{"compound": "gas-phase dissociation SiEtCl⁻ → SiEt⁻ + Cl", "method": "ωB97M-V//ωB97X-D3(BJ)", "remark": "not checked against measurements", "energy of dissociation at 0 K [eV]": 4.67}
{"compound": "gas-phase dissociation AlMe2(NCO)⁻ → AlMe2⁻ + NCO", "method": "ωB97M-V//ωB97X-D3(BJ)", "remark": "not checked against measurements", "energy of dissociation at 0 K [eV]": 4.87}
{"compound": "gas-phase bond cleavage in Ru(O)H₂⁻ yielding Ru(O)H + H⁻", "method": "ωB97M-V//ωB97X-D3(BJ)", "remark": "not checked against measurements", "energy of dissociation at 0 K [eV]": 3.74}
{"compound": "gas-phase dissociation Ga(iPr)3⁻ → Ga(iPr)2⁻ + iPr", "method": "ωB97M-V//ωB97X-D3(BJ)", "remark": "not checked against measurements", "energy of dissociation at 0 K [eV]": 1.74}
{"compound": "cleavage of free MoOCl(OH)⁺ into MoO(OH) and Cl with the charge retained on the Cl fragment", "method": "ωB97M-V//ωB97X-D3(BJ)", "remark": "not checked against measurements", "energy of dissociation at 0 K [eV]": 8.61}
{"compound": "gas-phase dissociation GeCl4(PMe3)⁺ (in loosely held pieces) → GeCl3(PMe3) + Cl⁺", "method": "ωB97M-V//ωB97X-D3(BJ)", "remark": "not checked against measurements", "energy of dissociation at 0 K [eV]": 8.78}
{"compound": "reaction Ni(CO)⁺(g) → Ni⁺(g) + CO(g)", "method": "ωB97M-V//ωB97X-D3(BJ)", "remark": "not checked against measurements; unsure, as CCSD(T) disagrees; the double hybrid and the other functionals disagree", "energy of dissociation at 0 K [eV]": 1.68}
{"compound": "cleavage of free TiCl₄(CO)⁺ into TiCl₃(CO) and Cl with the charge retained on the Cl fragment", "method": "ωB97M-V//ωB97X-D3(BJ)", "remark": "not checked against measurements", "energy of dissociation at 0 K [eV]": 5.64}